When gaseous As(NCO)3 (name: tris(isocyanato)arsine) is calculated with ωB97X-D3(BJ), the As Hirshfeld charge is 0.54 e and the Hirshfeld charge on each isocyanato ligand is -0.18 e.
When an O atom (of a hydroxyl; neighbours Ga at 1.87 Å (which has 4 O), Ga at 1.94 Å (6 O); H at 1.007 Å; 1.01 Å from the defect) at interstitial H (charge +1; as a hydroxyl; nearest metals Ga at 2.3 Å, In at 2.4 Å, Ga at 2.5 Å, Ga at 2.8 Å and In at 3.0 Å) in amorphous In-Ga-Zn oxide (In:Ga:Zn = 2:1:1) is calculated with r²SCAN (remark: such values missed their lab check; a learned potential made the glass), the C_Q(¹⁷O) is 5.95 MHz and the η_Q is 0.39.
We ran B2GP-PLYP-D3(BJ)//ωB97X-D3(BJ) on the reaction AlH(AsH3)(g) + e⁻ → AlH⁺(g) + AsH3(g) + 2e⁻ (remark: not checked against measurements; the neutral has a lower form) and found that its thermochemical threshold E_th(0 K) is 8.31 eV.
We ran r²SCAN+rVV10 on a free-standing (111) film of 5 cation layers cut from cubic P-43m HfO2 (at -4.5% biaxial strain, bare, held to its symmetry) (remark: not checked against measurements) and found that its energy of the corresponding bulk at the same strain with respect to unstrained monoclinic (P21/c) bulk is 257.5 meV per cation.
We ran r²SCAN+rVV10 on a freestanding anatase-phase (I41/amd) TiO2 nanosheet with (001) faces and 6 cation layers (2×2 lateral supercell (A = 57 Å²), top and bottom surfaces each carrying 6 HF) (remark: not checked against measurements) and found that its ⟨d(F–cation)⟩ for surface F bound to 1 cation is 1.84 Å, its average net Bader charge of F with 1 cation neighbor at the surface is -0.69 e, its average bond length d_avg of surface F coordinated to 2 metal atoms is 1.93 Å, its avg. Bader charge of surface F (CN = 2) is -0.72 e, its average bond length d_avg of surface O coordinated to 2 metal atoms is 1.80 Å and its avg. Bader charge of surface O (CN = 2) is -1.07 e.
When cyclo[C(CCH2)CHCH(O)CHCHCH]* on Mo(111) is calculated with optB88-vdW//rev-vdW-DF2 (remark: the same calculation in rev-vdW-DF2 missed its lab check), the E_f [CH4(g)/H2O(g)/H2(g) reference] is 6.24 eV.
We ran rev-vdW-DF2 on CH3C(CH3)NH adspecies on the Al termination of Al3Ta(110) and found that its vibrational zero-point energy change accompanying adsorption is 0.04 eV, its total net Bader charge summed over the adsorbate atoms is -0.19 e, its ΔWF on adsorption, 1.4 nm² per adsorbate is -0.96 eV and its largest harmonic frequency of the adsorbed species is 3330 cm-1.
We ran r²SCAN+rVV10 on HfF4 adsorbed on silanol-terminated α-cristobalite SiO2(101), 4.9 single (non-geminal) silanols per nm² (not dissociated, surface concentration 0.61E14 cm-2) and found that its deformation energy of the surface is 0.45 eV, its adsorbate preparation energy is 0.71 eV, its interaction energy of the deformed adsorbate and surface is -2.85 eV, its nonlocal dispersion component of E_ads is -0.24 eV, its change in vibrational zero-point energy (ZPE) due to adsorption is 0.03 eV and its highest adsorbate harmonic frequency is 698 cm-1.
We ran GGA-PBEsol on titanium-doped HfO2 in the polar Pca2_1 phase, Ti on 6.25% of cation sites (Hf30Ti2O64 SQS (one configuration), (001) film, in-plane strain -3% biaxial, single domain, long axis labelled 1, polarization axis labelled 3 with its sense taken from the fluorite parent) (remark: not checked against measurements) and found that its clamped-film piezoelectric coefficient d33,f along the film normal is -0.70 pm/V.
When H2O uptake by the [MoOF(OH)3]⁻ anion in aqueous solution yielding the [MoOF(OH)4]²⁻ dianion and H⁺ is calculated with r²SCAN-D4/SMD//B3LYP-D4 with 12 explicit outer waters (remark: the same calculation in ωB97M-V/SMD missed its lab check; the method's mean absolute error on like measurements is 2.6 log units), the acidity constant pK_a at 25 °C is 6.5.
We ran scalar-relativistic r²SCAN on an isolated Ge⁰–Re⁰ atom pair (lowest state found, E(AB) − E(A) − E(B)) (remark: not checked against measurements; lacks spin-orbit coupling, which matters here) and found that its potential energy of interaction with the atoms 1 Å apart is 179.1 eV, its potential energy of interaction with the atoms 1.1 Å apart is 112.8 eV, its potential energy of interaction with the atoms 1.2 Å apart is 71.92 eV, its potential energy of interaction with the atoms 1.3 Å apart is 45.77 eV, its potential energy of interaction with the atoms 1.4 Å apart is 28.49 eV and its potential energy of interaction with the atoms 1.5 Å apart is 17.22 eV.
We ran r²SCAN-D4//ωB97X-D3(BJ) on gaseous LaCl3(C2H4) (name: trichloro(ethylene)lanthanum) (remark: not checked against measurements) and found that its VIE is 10.04 eV, its first adiabatic ionization energy is 9.24 eV, its EA_v is 1.07 eV, its AEA is 1.92 eV and its E(neutral) − E(anion) at the anion's equilibrium geometry is 2.75 eV.